Computed values

* TaWTiN3 in P-62m: DFT-r2SCAN DOS near E<sub>F</sub> (about ±0.4 eV) 0.133 states/eV per atom
* gallium antimonide in Cmcm: DFT-PBEsol DOS near E<sub>F</sub> (about ±0.4 eV) 0.404 states/eV per atom
* W<sub>12</sub>Pt<sub>2</sub>AgAl in P2/m: DFT (LDA) DOS near E<sub>F</sub> (about ±0.4 eV) 0.728 states/eV per atom
* TaNb<sub>2</sub>CN<sub>2</sub> in C2/m: DFT-PBEsol DOS near E<sub>F</sub> (about ±0.4 eV) 0.428 states/eV per atom
* Ga<sub>2</sub>SbB<sub>3</sub>N<sub>6</sub> in P3m1: TPSS DOS near E<sub>F</sub> (about ±0.4 eV) 0.139 states/eV per atom
* Pb3SnRu2O9 in P4/mmm, +1% biaxial strain in the (110) plane: DFT-PBEsol (remark: doubtful: the average over energy may be far from the value at the Fermi level itself, and can even change the other way) DOS near E<sub>F</sub> (about ±0.4 eV) 0.387 states/eV per atom, DOS spin polarization near E<sub>F</sub> -16.15 %
* PtSSe in P3m1, 40% unlike-species pairs, P3m1 ordering: DFT-r2SCAN DOS near E<sub>F</sub> (about ±0.4 eV) 0.160 states/eV per atom
* PbBiO<sub>3</sub> in Pm-3m: DFT-PBEsol DOS near E<sub>F</sub> (about ±0.4 eV) 0.148 states/eV per atom, Voigt–Reuss–Hill shear modulus 48.66 GPa, isotropic Young's modulus in the Voigt–Reuss–Hill (VRH) scheme 129.3 GPa, elastic stiffness coefficient c<sub>11</sub> 231.3 GPa, elastic stiffness coefficient c<sub>12</sub> 72.58 GPa, elastic stiffness coefficient c<sub>44</sub> 34.69 GPa
* Mn<sub>2</sub>AsCl in P4mm, [110], [001] shear strain component = +4.5%: DFT (LDA) DOS near E<sub>F</sub> (about ±0.4 eV) 0.273 states/eV per atom, largest local magnetic moment (spin contribution) 3.918 μ_B
* WNbAl<sub>10</sub> in P312, -3% [0001] uniaxial strain, lateral dimensions fixed: DFT-r2SCAN (remark: doubtful) DOS near E<sub>F</sub> (about ±0.4 eV) 0.268 states/eV per atom
* Fe<sub>2</sub>CoPd in Pmmm, biaxially strained by -1% in the (010) plane: DFT-PBEsol DOS near E<sub>F</sub> (about ±0.4 eV) 0.797 states/eV per atom, DOS spin polarization near E<sub>F</sub> -57.80 %, largest local magnetic moment (spin contribution) 2.787 μ_B, strain-induced change in total energy 1.223 meV per atom, average of the two in-plane principal stresses (tension taken as positive) -1.798 GPa
* ZrW<sub>5</sub>N<sub>6</sub> in P-31m: DFT-PBE DOS near E<sub>F</sub> (about ±0.4 eV) 0.434 states/eV per atom
* Fe<sub>3</sub>CoNi<sub>2</sub> in C2/m, biaxially strained by +3% in the (001) plane, cell otherwise fixed: DFT-PBE DOS near E<sub>F</sub> (about ±0.4 eV) 0.965 states/eV per atom, DOS spin polarization near E<sub>F</sub> -56.08 %, largest local magnetic moment (spin contribution) 2.733 μ_B, strain-induced change in total energy 25.14 meV per atom, average of the two in-plane principal stresses (tension taken as positive) 10.86 GPa
* RbC8 in Fddd, +2.4% uniaxial strain along [010]: SCAN (remark: doubtful) DOS near E<sub>F</sub> (about ±0.4 eV) 0.179 states/eV per atom
* ZrPt3Se5Te3 in P3m1, -1% biaxial strain in the (0001) plane: PBE+D3(BJ) DOS near E<sub>F</sub> (about ±0.4 eV) 0.337 states/eV per atom, strain-induced change in total energy 2.183 meV per atom, average of the two in-plane principal stresses (tension taken as positive) -1.517 GPa
* ZrHfGe2 in Pmmn: DFT-PBE DOS near E<sub>F</sub> (about ±0.4 eV) 0.437 states/eV per atom